- tetragonal dysprosium orthoniobate: r2SCAN meta-GGA cell volume per atom 12 Å3/atom
- MoAlB MAB phase: r2SCAN meta-GGA D_calc 6.41 g/cm³, decomposition energy ΔE_d (compound minus competing phases) -44 meV atom⁻¹, cohesive energy per atom 5.62 eV per atom, DOS at the Fermi level 0.22 per eV per atom; vs lab value: density 6.373 g/cm³
- actinium platinum silicide AcPt2Si2 (I4/mmm), (102) face: r2SCAN meta-GGA work function Φ 4.1 eV
- Ba-Pt compound BaPt (Cmcm): GGA-PBE D_calc 9.17 g/cm³, decomposition energy ΔE_d (compound minus competing phases) 53 meV atom⁻¹, cohesive energy per atom 4.46 eV per atom, DOS at the Fermi level 0.13 per eV per atom
- InP: InP with 1 Be, 1 Mg and 2 H added, and 2 In removed, structure 9a5301: our DFT code (PBEsol) net change in energy since the start 0.23 eV
- Ga-doped SiGe (10% Ge, [Ga] = 10^19.45 cm⁻³) grown at 425 °C: our DFT code (r2SCAN) base-10 logarithm of the hole concentration per cm³ 19.45, acceptor level above the valence band maximum 0.0367 eV, chemical-potential supersaturation 0.129 eV
- iridium tantalum oxide IrTaO4 (I41md), Ti atom occupying a Ta lattice site: a hydrogen-like model (on r2SCAN's band mass) (remark: a hydrogen-like estimate) acceptor ionization energy ΔE_A from the valence band edge 0.03 eV, deepest defect level measured from the nearest band edge 0.03 eV
- As2 Mg1 Sb2 (P41212): HSE06 hybrid DFT calculated band-gap energy 0.9 eV
- 3C-SiC:OV⁰ at ε = (+0.4, +0.4, 0)%: r2SCAN with broken-symmetry determinants singlet–triplet gap (E_S − E_T) 0.21 eV
- Ge3 Ir2 Te3 (R-3): r2SCAN meta-GGA magnetic moment 0.0 Bohr magnetons per atom
- KAlF4 (P4/mbm): HSE06 hybrid DFT calculated band-gap energy 9.6 eV
- O_3c vacancy with one Mg neighbor in HfO2 under Δμ(O) = −4.5 eV: VASP (PBEsol, Makov-Payne) first-electron trap depth 0.669 eV, correlation energy (U) 0.572 eV, binding energy 1.79 eV